(01-12) surface of α-AlF3 at its hexacoordinate site, reaction Al* + 3 F* + pyridine(g) → Al vacancy + AlF3(py)(g) (py = pyridine) at a top Al atom (originally bonded to 6 F), 1.92 nm² surface cell by RPBE//r2SCAN+rVV10 (remark: not checked against measurements) => overall energy of reaction per atom etched 1.79 eV